We ran transition-state theory on optB88-vdW//r2SCAN+rVV10 on HfCl4 adsorbed on a full inhibitor layer of acetylacetone (enol) (bound by Hacac → C5H7O2* + ½ H2; 2.7 per nm²) on clean Cu(111) surface (1.48 nm² periodic slab model) (remark: not checked against measurements; the inhibitors move aside, over an unknown barrier; with estimated vibrations) and found that its Arrhenius activation energy of molecular desorption at 250 °C is 1.79 eV, its base-10 logarithm of the rate constant for desorption of the intact molecule in s⁻¹ at 150 °C is -4.5, its base-10 logarithm of the rate constant for desorption of the intact molecule in s⁻¹ at 250 °C is -0.4 and its base-10 logarithm of the rate constant for desorption of the intact molecule in s⁻¹ at 350 °C is 2.3.
We ran RPBE on r2SCAN geometries on Zr migration by the vacancy mechanism in ZrN in Fm-3m (self-diffusion) (remark: not checked against measurements; activation energies built on it missed their lab check) and found that its 3D migration barrier is 4.17 eV.
We ran scalar-relativistic MP2 on a pair of neutral Ca and Ni atoms in vacuum (zero of energy at infinitely separated atoms, lowest electronic state obtained) (remark: not checked against measurements) and found that its two-body interaction energy at 1.1 Å separation is 35.65 eV.
When the reaction O-H* + Ru(tmm)(CO)3 → O-Ru(CO)3(tmm·H)* (Ru(tmm)(CO)3 = tricarbonyl(trimethylenemethane)ruthenium) at a full inhibitor layer of (3-aminopropyl)triethoxysilane (bound by APTES + H* → SiC7H18NO2* + C2H6O; 1.4 per nm²), less one molecule per cell, on amorphous SiO2 surface bearing 4.1 OH groups per nm² (1.45 nm² periodic slab model) is calculated with rev-vdW-DF2//r2SCAN+rVV10 (remark: not checked against measurements; one patch of a glass that a learned potential made; the slab has a lower form), the reaction energy before product desorption, relative to the separated reactants is -0.67 eV.
When the reaction CH3C(CH2)N* → CH3C(CH)N* + H* on Mo(111) is calculated with rev-vdW-DF2, the TS C···H distance (bond cleavage) is 1.50 angstrom, the imaginary frequency of the transition state (magnitude, rigid slab) is 988 cm-1, the net Bader charge of the adsorbate at the transition state is -1.57 e and the ΔE_ZPE‡ for the forward reaction is -0.12 eV.
When Nb replacing Ni in fluorite-type nickel disilicide is calculated with RPBE (remark: not checked against measurements), the diagonal component of the isotropic elastic dipole tensor, P11 = P22 = P33 (positive for lattice expansion) is 12.2 eV.
When interstitial H in amorphous In-Ga-Zn oxide (In:Ga:Zn = 1:1:4) (mean over samples) is calculated with HSE06 (relaxed in HSE06) (remark: a learned potential made the glass; not checked against measurements; the RPA puts such levels lower in energy; some of its traps are shallow in r2SCAN, and may ionise in a larger cell), the trap depth below EC of the (+1/-1) level, with the energetically preferred site taken for each charge is -0.51 eV.
We ran rev-vdW-DF2 on substitutional Cl on one Si site 3.2 Å below the Si-terminated Mo3Si(110) surface (remark: this method missed its lab check on pure metals) and found that its incorporation energy of Cl in place of Si (Cl supplied by gaseous HCl minus ½ H2, displaced atom going to crystalline Si) is 5.00 eV.
We ran HSE06 on r2SCAN+rVV10 geometries on the 180° domain wall on (010) in polar orthorhombic (Pca21) HfO2 (wall model: tetragonal pattern reversed, polar layers in register (local Pbca symmetry), ε_biaxial = -1% across the polar axis) (remark: not checked against measurements) and found that its EDW is -39.2 mJ/m² and its wall-migration barrier for the entire wall advancing one step, each O staying in its own cation tetrahedron is 499.8 mJ/m².
When F on O's site in amorphous InGaZnO4 (at an O site originally bonded to Ga at 1.83 Å, In at 2.11 Å, In at 2.18 Å, In at 2.27 Å) is calculated with HISS (remark: a learned potential made the glass; not checked against measurements; one site in one model), the reaction energy for filling the oxygen vacancy with ½F2 (charge state 0 → +1, Fermi level at the CBM, negative if favorable) is -4.41 eV and the reaction energy for filling the oxygen vacancy with ½F2 (charge state +2 → +1, Fermi level at the CBM, negative if favorable) is -5.72 eV.
When the aqueous equilibrium [SiO2(OH)2]²⁻ + C2H5NO2 + H2O ⇌ [Si(C2H4NO2)(OH)5]²⁻ (ligand, in any protonation state: glycinate) is calculated with ωB97M-V/C-PCM//B3LYP-D4 with no outer waters (remark: not checked against measurements, and ωB97M-V/SMD's mean absolute error on binding constants is 8.1 log units), the log K value for the reaction at 25 °C is 5.5.
We ran r2SCAN ΔSCF on r2SCAN+rVV10 geometries on a surface Ru atom (bonded to H, 6 Al and 4 Ru; level with the adsorbate-free surface's top heavy atom) beside reacted SiH2 (split into SiH (on Ru) and H (on Ru)) on RuAl(110) (clean surface) (θ = 1.00 nm⁻²) (remark: its lab check passed, but had no case like this; other products may be lower) and found that its Ru 3d5/2 binding energy shift relative to the substrate peak is -0.07 eV, its Ru 3d5/2 initial-state shift vs. the substrate line is 0.05 eV and its relaxation contribution to the Ru 3d5/2 chemical shift with respect to the substrate peak is -0.12 eV.